Calculated properties

## Ba2 Ir1 Sr8 [#12]
r2SCAN results
density: 3.22 g/cm³

## Hf1 Pd2 [#63]
r2SCAN results
permittivity at 633 nm (ε1): 6.6
permittivity at 633 nm (ε2): 18

## MgTi5Mn4 [P4/mmm]
r2SCAN results
electrons per atom (filled shells, Ti 3d): 3.0
band centre from the Fermi level (filled shells, Ti 3d): -1.76 eV
electrons per atom (filled shells, Mn 3d): 6.0
band centre from the Fermi level (filled shells, Mn 3d): -1.77 eV

## Cl6 H1 Mo1 Tl1 [#1]
r²SCAN+U+rVV10 results
energy above hull: 71 meV/atom
density: 3.72 g/cm³
formation energy with spin-orbit coupling: -0.952 eV/atom